Computed values

- orthorhombic CsFeO₂(101) surface in Pnma: r²SCAN+U surface energy 0.73 J/m²
- monoclinic CdSnSb₂(100) surface in P2₁/c: r²SCAN+rVV10 surface energy 0.40 J/m²